First-principles data

## O-precovered W(110) (θ = 0.5 ML, threefold hollows, 2×1 structure), reaction Hf(NMe2)4 → Hf(NMe2)3* + NMe2* (Hf(NMe2)4 = tetrakis(dimethylamido)hafnium), at a gas pressure of 10 Pa, in a 1.13 nm² simulation cell
transition-state theory on rev-vdW-DF2//r²SCAN+rVV10 results
remark: this method missed its lab check on sticking probabilities; no saddle was found; the adsorbed molecule has a nearly broken bond; the product can fall back, so it assumes a further step that takes 1 s
log10 of the site-normalized net reaction rate in s⁻¹ at 150 °C, with competing channels neglected: 4.1
log10 of the site-normalized net reaction rate in s⁻¹ at 250 °C, with competing channels neglected: 3.9
log10 of the site-normalized net reaction rate in s⁻¹ at 350 °C, with competing channels neglected: 0.4
log10 of the site-normalized net reaction rate in s⁻¹ at 450 °C, with competing channels neglected: -2.5

## bare RuAl(110) surface, surface Ru atom (bonded to H, 6 Al and 4 Ru, and to C of the adsorbate; level with the adsorbate-free surface's top heavy atom; one of 2 alike) beside intact adsorbed CoCp2, surface coverage 1.00 nm⁻²
RPBE ΔSCF on r²SCAN+rVV10 geometries results
remark: its lab check passed, but had no case like this; partly dissociated, with a bond stretched by over 18%; at best metastable, as a reacted form is lower
Ru 3d5/2 BE shift from the substrate signal: 0.28 eV

## alpha-quartz silica (#154), (C_O–C_O) defect complex, charge +1, spin 1/2, about C1 symmetry, nucleus: Si with 3 O at 1.59 to 1.60 Å and 1 C at 1.88 Å, 3.08 Å from the atom with the most spin
PBEsol on HSE06 geometries results
remark: this charge is never the stable one; the isotropic part lacks core polarization
²⁹Si Fermi contact term: -86.8 MHz
anisotropic ²⁹Si hyperfine constant b (A∥ = a + 2b): -7.34 MHz

## ReF6 adsorbed on bare Cu(111), coverage 1.14 per nm², intact
r²SCAN+rVV10 results
slab deformation energy: 0.06 eV
adsorbate preparation energy: 0.88 eV
adsorbate-surface interaction energy E_int at the adsorbed geometry: -2.72 eV
non-local van der Waals contribution to the adsorption energy: -0.35 eV

## monoclinic gallium oxide, Te_O center, O site with 3 Ga ligands, mean bond length 1.91 Å, net spin moment 0 μB when the charge is +6 and 1 μB when it is +5, metastable geometry at charge +6
r2SCAN meta-GGA results
remark: it has rearranged away from the named sites; the same atoms are lower as another defect; one charge is never the lowest (negative U); an unsure charge correction
offset ΔQ of the potential energy curve minima for charge states +6 and +5: 3.69 amu^½ Å
largest single-atom relaxation between charge states +6 and +5: 0.43 Å

## SnO2 (P42/mnm) with Ce on 6.25% of the Sn sites (1.7×10²¹ cm⁻³), periodic array of neutral dopants, at the undoped r2SCAN lattice, no spin-orbit coupling
LAK on r²SCAN geometries results
remark: not checked against measurements
mean energy of the Ce f level in the conduction band (above the valence band edge): 3.09 eV
bottom of the Ce f level in the conduction band (above the valence band edge): 2.82 eV
top of the Ce f level in the conduction band (above the valence band edge): 3.7 eV
filling of the Ce f level in the conduction band: 0.0 %
share on Ce of the Ce f level in the conduction band: 92 %

## Al(N(CH₃)₂)Br bound to the mixed Al–Sc termination of Al₃Sc(111)
r²SCAN+rVV10//rev-vdW-DF2 results
remark: the same calculation in rev-vdW-DF2 missed its lab check
energy of formation from Al(s), HBr(g), CH₄(g), NH₃(g) and H₂(g): -0.78 eV

## β-silicon nitride (#176), V_Si center, charge -1, spin 1/2, about C1 symmetry, nucleus: Si with 4 N at 1.69 to 1.74 Å, 1.69 Å from the atom with the most spin
PBEsol on HSE06 geometries results
remark: the isotropic part lacks core polarization
²⁹Si Fermi contact term: 17.4 MHz
anisotropic ²⁹Si hyperfine constant b (A∥ = a + 2b): -2.12 MHz